Calculated properties

When the (010) surface of CsNaMoO4·2H2O in P212121 (ending in half a plane of O over H, half a plane of O and MoOH, from the bulk band edges) is calculated with r2SCAN, the IP is 7.03 eV.
When Ca on Y's site in Y2MgSe4 in Fd-3m (in the growth that favours it most) is calculated with r2SCAN+rVV10 with HSE06 band edges (remark: further charges may be stable), the formation energy at the VBM for charge state 0 is 1.51 eV and the formation energy at the VBM for charge state -1 is 1.82 eV.
We ran r2SCAN on C14 Co2Mg (0001) in P6_3/mmc (terminated by a half layer of Co, with Mg beneath) and found that its WF is 3.39 eV.
We ran HSE06 on an antimony–gallium divacancy (V_Sb–V_Ga) in gallium antimonide (remark: v_Sb can rearrange into a lower defect) and found that its E_bind (positive = bound) for (V_Ga–V_Sb)^× from V_Ga′ + V_Sb^• is 1.82 eV and its E_bind (positive = bound) for (V_Ga–V_Sb)′′ from V_Ga′′′ + V_Sb^• is 1.59 eV.
We ran HSE06 on the H-B pair (H_i–B_Si) in hafnium silicate in I4_1/amd and found that its (0/+1) donor level above the valence band is 0.60 eV, its (0/+1) donor level below the conduction band is 6.64 eV, its (-2/0) transition level above the valence band is 5.76 eV and its (-2/0) transition level below the conduction band is 1.48 eV.
When the Y-Sr pair (Y_Hf–Sr_Hf) in ordered Hf0.5Zr0.5O2 in Pc (chemically ordered alloy) is calculated with PBE0 (remark: the host may rearrange around Sr_Hf–Y_Hf(+2); the host may rearrange around Sr_Hf(+2)), the E_bind (positive = bound) for (Sr_Hf–Y_Hf)^•• from Sr_Hf^•• + Y_Hf^× is 0.24 eV.
We ran r2SCAN+rVV10 with HSE06 band edges on a Mg atom occupying an Er lattice site in CsErSe3Zn in Cmcm (remark: further charges may be stable) and found that its non-4f unpaired-electron count for net charge 0 is 1 and its non-4f unpaired-electron count for net charge -1 is 0.00.
We ran r2SCAN with HSE06 band edges on a Mg atom occupying a Ga lattice site in CuAu-ordered In0.5Ga0.5P (at the chemical potential limit most favorable to the defect) and found that its formation energy at the VBM for charge state 0 is 1.04 eV and its formation energy at the VBM for charge state -1 is 1.08 eV.
When a Sn antisite on the Zn site in ilmenite-type zinc metastannate is calculated with DD-RSH-CAM (remark: further charges may be stable), the (+1/+2) double donor level above the valence band is 4.57 eV, the (+1/+2) double donor level below the conduction band is 0.07 eV, the (0/+1) donor level above the valence band is 4.62 eV and the (0/+1) donor level below the conduction band is 0.02 eV.
We ran HSE06 on the (101) surface of BaZnS2 in Pnma (ending in Ba over Zn, from the bulk band edges) and found that its IP is 5.22 eV.
We ran r2SCAN with HSE06 band edges on a Sr vacancy in In2O5Sr2 in C2/m (at the chemical potential limit most favorable to the defect) (remark: further charges may be stable) and found that its midgap formation energy is 1.82 eV.
When NiPTi (100) in Pnma (Ti-terminated, with Ni beneath) is calculated with r2SCAN, the mean in-plane tensile surface stress is -0.5 N/m.
We ran r2SCAN on post-perovskite magnesium metagermanate (001) in Cmcm (terminated by a half layer of MgO, with O beneath) and found that its vertical relaxation of surface oxygen (negative towards the centre of the slab) is 0.62 Å and its vertical relaxation of surface magnesium (negative towards the centre of the slab) is -0.87 Å.
When a Li atom occupying a Sr lattice site in BaCu2F2Se2Sr in P4mm (at the chemical potential limit most favorable to the defect) is calculated with r2SCAN with HSE06 band edges, the formation energy at the VBM for charge state 0 is 1.11 eV and the formation energy at the VBM for charge state -1 is 1.21 eV.
We ran r2SCAN on In2LiRu (111) in Fm-3m (terminated by a half layer of Li, with In beneath) and found that its surface energy σ is 0.94 J/m2.
We ran r2SCAN+U on the (10-10) surface of 2H-BaMnO3 in P63/mmc (ending in Ba over O) and found that its surface energy σ is 0.65 J/m2.
When H at an interstitial site in moganite (silica) is calculated with r2SCAN with HSE06 band edges, the (-1/+1) transition level above the valence band is 5.03 eV and the (-1/+1) transition level below the conduction band is 2.74 eV.
We ran r2SCAN with HSE06 band edges on a La atom occupying a Ca lattice site in Ca2O3Sr in P-3m1 (at the chemical potential limit most favorable to the defect) and found that its formation energy at the VBM for charge state +1 is -3.90 eV and its formation energy at the VBM for charge state 0 is 1.07 eV.
When a native Ta interstitial in Li5O5Ta in C2/m (at the chemical potential limit most favorable to the defect) is calculated with r2SCAN with HSE06 band edges (remark: further charges may be stable), the midgap formation energy is 0.02 eV.
When O6Sc3Y in Ia-3 is calculated with r2SCAN with HSE06 band edges, the p-type limit of EF − EV is 0.72 eV and the depth of the n-type pinning level below EC is -0.33 eV.
We ran r2SCAN on NOZr6 (10-11) in R-3 (terminated by a half layer of O, with Zr beneath) and found that its mean in-plane tensile surface stress is 2.4 N/m.
We ran r2SCAN+rVV10 on a random mixed crystal of PbxNi1−xS (x = 0.938) in Fm-3m and found that its formation energy from the elements is -0.62 eV/atom.
When a random mixed crystal of Sr(InxY1−x)2O4 (x = 0.25) in Pnma is calculated with r2SCAN, the V/N is 14.3 Å³/atom.
We ran r2SCAN+rVV10 with HSE06 band edges on a F atom occupying a Se lattice site in GeK2Se3 in P-1 (Wyckoff 2i, at 0.37 0.81 0.92 in direct coordinates) and found that its number of unpaired electrons in the +1 charge state is 0.00, its number of unpaired electrons in the 0 charge state is 1 and its number of unpaired electrons in the -1 charge state is 0.00.
When a Se vacancy in Cu2HgSSe3Sn in Cm (4b lattice site, (x, y, z) = (0.14, 0.24, 0.77), growth limit where this defect forms most easily) is calculated with r2SCAN with HSE06 band edges, the midgap formation energy is 0.81 eV.
We ran DD-RSH-CAM on a S vacancy in BaS4SnZn in Fdd2 (16b site (0.13, 0.46, 0.88)) (remark: further charges may be stable) and found that its (+1/+2) double donor level above the valence band is 1.48 eV, its (+1/+2) double donor level below the conduction band is 2.69 eV, its (0/+1) donor level above the valence band is 1.48 eV and its (0/+1) donor level below the conduction band is 2.69 eV.
We ran r2SCAN+U on a neutral Fe vacancy in Ruddlesden-Popper FeO4Sr2 (iron-rich environment) and found that its formation enthalpy is 6.57 eV.
We ran r2SCAN+rVV10 with HSE06 band edges on a K atom occupying a Ba lattice site in BaMgTe2 in Pnma (remark: further charges may be stable) and found that its (-1/0) acceptor level above the valence band is 0.50 eV and its (-1/0) acceptor level below the conduction band is 1.45 eV.
When a S atom occupying a N lattice site in Be2N2Sr in I4/mcm (at the chemical potential limit most favorable to the defect) is calculated with r2SCAN with HSE06 band edges, the formation energy at the VBM for charge state +1 is 0.97 eV and the formation energy at the VBM for charge state 0 is 3.99 eV.
When H at an interstitial site in Al2Cu2SSe3 in C2 (at the chemical potential limit most favorable to the defect) is calculated with r2SCAN with HSE06 band edges, the midgap formation energy is 1.74 eV.
We ran HSE06 on ordered ZnTe0.25Se0.75 (110) in P-43m (Zn2Se2-terminated, with Zn2TeSe beneath, from the bulk band edges) and found that its CBM depth below vacuum is 3.88 eV.
When Ca on Hf's site next to Sn on Hf's site in monoclinic HfO2 in P21/c is calculated with r2SCAN (remark: some electrons of Ca_Hf–Sn_Hf(-4) may be the host's own), the (-4/-2) transition level above the valence band is 4.18 eV.